HSE06 predicts that LaB2C2 in P4/mbm (r²SCAN geometry) has an areal ballistic conductance for transport normal to the (001) plane of 0.360 ×10¹⁵ S/m², an areal ballistic conductance for transport normal to the (100) plane of 0.483 ×10¹⁵ S/m², an areal ballistic conductance for transport normal to the (110) plane of 0.488 ×10¹⁵ S/m², an areal ballistic conductance for transport normal to the (101) plane of 0.404 ×10¹⁵ S/m² and an areal ballistic conductance for transport normal to the (111) plane of 0.422 ×10¹⁵ S/m².